DFT results

## GePb3ScTa in C2, no. 5
PBE results
volume: 23.2 Å³ per atom